{"formula": "Y2Fe2CSi2", "sg": "C2/m", "case": "at 1.5 GPa", "xc": "HISS", "volume [Å³ per atom]": 14.7}